COS adsorbed on the bare (0001) facet of Ru, coverage 0.99 per nm², intact by rev-vdW-DF2 (remark: at best metastable, as a reacted form is lower in r2SCAN+rVV10) → closest bonding distance of adsorbate S to surface Ru 2.41 angstrom